Computed values

r2SCAN gives Ti3Fe in Immm a net magnetic moment μ of 0.1 μ_B/atom.
B3LYP gives Cu7MgP8N16 in I-4 (no spin) a mean atomic volume of 10 Å³ per atom.
r2SCAN predicts that BaGdO3 in R-3c has a net magnetic moment μ of 1.2 μ_B/atom.
r2SCAN predicts that Ca5Al2Bi6 in Pbam has a theoretical E_gap of 0.0 eV.
r2SCAN+rVV10 predicts that the (105) facet of Th5As4Se in Immm has an E_vac − E_F of 3.1 eV.
r2SCAN predicts that Eu4In2N in I4_1/amd has a mean atomic volume of 27 Å³ per atom.
evGW0 gives GeSiSe3 in P2_1/c a theoretical E_gap of 2.7 eV.
r2SCAN gives chalcopyrite CuGaTe2 a clamped-ion permittivity ε_∞ computed with the r2SCAN functional of 11.53. Experimentally, it has an electronic permittivity of 8 (298 K, from refractive index squared).